Calculated properties

cubic silicon diarsenide, Se dopant on an As site, site fraction 1/16
functional: r2SCAN meta-GGA
remark: doubtful: it includes the strain energy of another functional's geometry
substitutional energy: 0.03 eV

germanium(IV) nitride (I-43d, #220), Si dopant on a N site, site fraction 1/16
functional: r2SCAN meta-GGA
remark: doubtful: it includes the strain energy of another functional's geometry
substitutional energy: 3.65 eV

InCu3O2 (R-3m, #166), Cd dopant on an In site, site fraction 1/4
functional: PW91
remark: doubtful: it includes the strain energy of another functional's geometry
substitutional energy: 0.38 eV

AlCu (P-6m2, #187), Co dopant on a Cu site, site fraction 1/18
functional: LAK
remark: doubtful: it includes the strain energy of another functional's geometry
substitutional energy: -0.08 eV

BaNbO3 (P63/mmc), La substituting for Ba (site 1 of 2), 1 in 6
functional: DFT (PBE)
remark: doubtful: it includes the strain energy of another functional's geometry
substitutional energy: -0.02 eV

FeCoSi4 (R-3m, #166), Zn dopant on a Fe site, site fraction 1/4
functional: MACE-MPA-0 (machine-learned potential)
substitutional energy: 2.20 eV

AuInTe2 (R3m), Pt substituting for Au, 1 in 7
functional: MACE-MPA-0 (machine-learned potential)
substitutional energy: 0.22 eV

cadmium aluminum sulfide (I41/amd, #141), Bi dopant on a Cd site, site fraction 1/4
functional: r²SCAN+D3(BJ)
remark: doubtful: it includes the strain energy of another functional's geometry
substitutional energy: 3.42 eV

schafarzikite-type zinc antimonite, Cd dopant on a Zn site, site fraction 1/4
functional: DFT (PBE)
substitutional energy: 0.77 eV

ordered Hf0.5Ti0.5Se2, Zr dopant on a Hf site in a sheet, site fraction 1/6
functional: PET-OMAD-S (machine-learned potential)
substitutional energy: -0.04 eV

Ta3TiC4 (P4/mmm), V substituting for Ti, 1 in 4
functional: PET-OMat-S (machine-learned potential)
substitutional energy: 1.31 eV

molybdenum mononitride (P63/mmc, #194), Ti dopant on a Mo site (site 1 of 2), -0.8% biaxial strain in the (0001) plane, 1/16 doping
functional: PET-OMat-S (machine-learned potential)
substitutional energy: -3.00 eV

4H-carborundum, Al dopant on a Si site (site 1 of 2), site fraction 1/16
functional: PET-OMat-S (machine-learned potential)
substitutional energy: 1.41 eV

ordered Si0.5Ge2.5N4 (Cc, #9), C dopant on a N site (site 6 of 8), site fraction 1/16
functional: MACE-MPA-0 (machine-learned potential)
substitutional energy: 2.52 eV

ZrTa4C5 (C2/m, #12), Mo dopant on a Ta site (site 2 of 2), site fraction 1/12
functional: r2SCAN meta-GGA
substitutional energy: 1.56 eV

Mg3S2Se (P-3m1, #164), P dopant on a Se site, site fraction 1/4
functional: RPBE
remark: doubtful: it includes the strain energy of another functional's geometry
substitutional energy: 2.10 eV